Simulation summary

amorphous Al2O3 with 7.2 OH per nm², tetrakis(dimethylamido)molybdenum adsorbed on a full inhibitor layer of acetylacetone (enol) (bound by Hacac + OH* → C5H7O2* + H2O; 3.6 per nm²), 1.11 nm² cell by rev-vdW-DF2//r2SCAN+rVV10 (remark: not checked against measurements; one patch of a glass that a learned potential made; the slab has a lower form) → molecular ΔE_ads (negative for binding) -0.58 eV
gaseous RuHF, name: fluorohydridoruthenium by PBE0-D3(BJ)//ωB97X-D3(BJ) (remark: not checked against measurements) → vertical detachment energy of the anion 1.87 eV
reaction SiCl2N(CH3)2* → N(CH3)2* + SiCl2* on Si-terminated MnP-type RhSi(011) (axes b < a < c) by harmonic transition-state theory on rev-vdW-DF2 (remark: this method missed its lab check on barriers) → log10 of the forward rate constant in s⁻¹ at 200 °C 9.1, log10 of the forward rate constant in s⁻¹ at 300 °C 9.8, log10 of the forward rate constant in s⁻¹ at 400 °C 10.3, log10 of the reverse rate constant in s⁻¹ at 300 °C, per site at unit coverages 9.6
HfI4 adsorbed on bare Ru(0001), coverage 0.99 per nm², intact by rev-vdW-DF2 (remark: the same calculation in r2SCAN+rVV10 missed its lab check; partly dissociated, with a bond stretched by over 18%) → adsorption energy E_ads (negative = exothermic) -5.15 eV
gas-phase ligand exchange Al(CH3CH(CH3)O)(CH3)2 + Zn(C2H5)2 → Al(CH3CH(CH3)O)(C2H5)(CH3) + Zn(C2H5)(CH3) by collision-limit rate theory on ωB97M-V//ωB97X-D3(BJ) (remark: not checked against measurements; no saddle was found, and the real rate may be far lower) → upper bound on log10(k∞/cm³ molecule⁻¹ s⁻¹) at 100 °C -9.7, upper bound on log10(k∞/cm³ molecule⁻¹ s⁻¹) at 200 °C -9.7, upper bound on log10(k∞/cm³ molecule⁻¹ s⁻¹) at 300 °C -9.7, upper bound on log10(k∞/cm³ molecule⁻¹ s⁻¹) at 400 °C -9.7
perovskite SrTiO3 with 1 Hf for Ti in 4 formula units, (001) film at +1% biaxial strain, space group P1 by r2SCAN+rVV10 (remark: not checked against measurements; for one orientation of the dopants) → average length of the bonds to strontium 2.747 Å, min. Sr bond length 2.578 Å, CN_eff(Sr) 10.6, maximum atomic displacement of Sr relative to its ideal position 0.12 Å, average length of the bonds to hafnium 2.060 Å, min. Hf bond length 2.039 Å
Zr-O bond breaking by HF2⁻(aq) in ZrO2 modeled as a ZrF3-OZr(OH)3 cluster, 3 additional explicit water molecules, 1 M etchant, pathway in which the metal first binds the incoming group by PBE0-D3(BJ)/SMD//B3LYP-D4 (remark: this method missed its lab check; includes the metal's uptake of water; the metal may hold too few waters; forms with a further bridge, which can be much lower, were left out) → Gibbs energy ΔG at 25 °C of the third intermediate referenced to the separated reactants (uncleaved bond, new ligand other than water at the metal centre) -144.3 kJ/mol, G(TS4) − G(separated reactants) for Zr-O cleavage at 25 °C -93.8 kJ/mol, G(product complex) − G(separated reactants) at 25 °C -131.7 kJ/mol
moncheite (platinum ditelluride), r2SCAN-relaxed structure by PBEsol + Boltzmann transport with a constant relaxation time (remark: the same calculation in r2SCAN missed its lab check on Hall coefficients for a constant mean free path; without dispersion, so weakly bound layers or chains may lie too far apart) → ordinary Hall coefficient R0 at 295 K in a weak field parallel to a (negative for electron-like carriers) -6.60 ×10⁻¹⁰ m³/C, RH (ordinary, B → 0, B ∥ c, T = 295 K, negative if electron-like) -6.88 ×10⁻¹⁰ m³/C, ordinary RH at 295 K (low-field limit, directional average, negative if electron-like) -6.70 ×10⁻¹⁰ m³/C
RuAl in Pm-3m, Pd on Al's site at the antiphase boundary on (112), with a shift of 1/2[11-1], after sliding sideways from the ideal structure by r²SCAN → Bader charge on Pd at the site closest to the fault plane -1.03 e, shortest interatomic distance from Pd at the site adjacent to the fault plane (closest site) 2.498 Å, palladium Bader net charge away from the fault (bulk-like site) -0.31 e, distance between Pd and its closest neighboring atom, far from the fault 2.602 Å, defect relaxation volume away from the fault, in the bulk-like region 2.7 Å3
Al in Fm-3m, Mn on Al's site at the top of the slip by 1/6[11-2] on (111) by PBEsol on r2SCAN geometries (remark: not checked against measurements; this method finds another magnetic state) → segregation energy at the site closest to the fault plane (negative = bound) 0.138 eV, minimum segregation energy among sites near the fault, negative if attractive -0.012 eV
Cu_4 cluster on the clean MgO(100) surface, no chemical reaction with the support by GGA-PBEsol (remark: the same calculation in r2SCAN+rVV10 missed its lab check; the flat form isn't level) → energy of the heaped or upright form less the flat-lying form -0.14 eV
interstitial F at the coincidence interface of B20 CoSi(001) with O-terminated α-quartz SiO2(0001), solute coverage 1 atom per 1.54 nm², 8:7 coincidence cell, 0° rotation, SiO2 strained 2.9% and 1.8% by GGA-PBEsol (remark: not checked against measurements; an idealized interface, with no sites tried inside the SiO2; the partner has distorted; the host has moments that may be an artifact; the interface was relaxed in a higher electronic state) → segregation energy for the energetically preferred site, interstitial solute in bulk CoSi as reference (negative = stable segregation) -6.04 eV